DFT results

Within r2SCAN+rVV10, HF on the fully Si–Cl terminated Si(111) surface (molecularly adsorbed at 0.87 per nm²) is found to have a d_min(H_ads···Cl_surf), nonbonded of 2.66 Å and a largest Δd(F-H) on adsorption of 0.005 Å.
W(NtBu)2(NMe2)2 adsorbed on chlorinated monoclinic HfO2(-111), with 2.3 terminal Cl and 6.9 bridging Cl per nm² (coverage 0.57 per nm², intact) was studied in r2SCAN+rVV10, where its d_min(H_ads···Cl_surf), nonbonded equals 2.89 Å.